PBEsol gives Nb2Cu [I4/mcm] a density of states within about 0.4 eV of the Fermi level of 0.991 states/eV per atom. r²SCAN+rVV10 gives RhNiTa2 [Pmm2] (1 + 1 superlattice) a density of states within about 0.4 eV of the Fermi level of 0.874 states/eV per atom. optB86b-vdW predicts that In2S [R-3m] has a density of states within about 0.4 eV of the Fermi level of 0.331 states/eV per atom. LAK predicts that Ta2Si3 [C2/m] has a density of states within about 0.4 eV of the Fermi level of 0.262 states/eV per atom. PBEsol gives Pt2CoMn [P4/mmm] (remark: not the ground state) a density of states within about 0.4 eV of the Fermi level of 1.200 states/eV per atom, a spin polarisation near the Fermi level of 2.24 %, a largest spin moment on one atom of 3.148 μB and an orbital moment of the most magnetic element of 0.064 μB. HSE06 gives Cu2Nb [Fd-3m] a density of states within about 0.4 eV of the Fermi level of 0.531 states/eV per atom, a spin polarisation near the Fermi level of -29.44 % and a largest spin moment on one atom of 1.072 μB. AM05 predicts that ordered Cd0.5Hg0.5Te [P4/mmm] (1 + 1 superlattice) has a density of states within about 0.4 eV of the Fermi level of 0.434 states/eV per atom. mBEEF gives GaRh2Mo [I4/mmm] a density of states within about 0.4 eV of the Fermi level of 0.713 states/eV per atom. PBEsol predicts that Ga2Al2Co3Mn [P4/mmm] (4 + 4 superlattice) has a density of states within about 0.4 eV of the Fermi level of 0.532 states/eV per atom, a spin polarisation near the Fermi level of -5.59 %, a largest spin moment on one atom of 2.115 μB, a magnetocrystalline anisotropy (positive for an easy axis) of 0.059 meV/atom, a magnetocrystalline anisotropy per volume (positive for an easy axis) of 0.815 MJ/m³ and an orbital moment of the most magnetic element of 0.030 μB. HSE06 gives NbZrC [P3m1] (3 + 3 superlattice) a density of states within about 0.4 eV of the Fermi level of 0.487 states/eV per atom. optB88-vdW predicts that cubic perovskite BaNbO3 [Pm-3m] has a density of states within about 0.4 eV of the Fermi level of 0.261 states/eV per atom. HSE06 predicts that MoPt2 [I4/mmm] has a density of states within about 0.4 eV of the Fermi level of 0.508 states/eV per atom, a shear modulus (Hill average) of 129.0 GPa, a Young's modulus (Hill average) of 336.3 GPa, an elastic constant C11 of 541.1 GPa, an elastic constant C12 of 109.8 GPa and an elastic constant C13 of 206.9 GPa.